Calculated properties

In4AsP3 (space group P-43m), Si substituting for P, 1 in 12 by vdW-DF-cx -> calculated gap between the highest occupied and lowest unoccupied levels 0.000 eV
Ge3Si5 (space group P1), phosphorus dopant on a silicon site (PSi) (site 5 of 5), site fraction 1/20 by GGA-PBEsol -> calculated gap between the highest occupied and lowest unoccupied levels 0.000 eV
InGaAs2 (space group P1), cadmium dopant on an indium site (CdIn) (site 2 of 3), site fraction 1/6 by r²SCAN -> calculated gap between the highest occupied and lowest unoccupied levels 0.000 eV
WMoS3Te (space group P3m1), neutral tungsten-site vacancy (VW), 24 atoms per supercell by HSE -> calculated gap between the highest occupied and lowest unoccupied levels 0.051 eV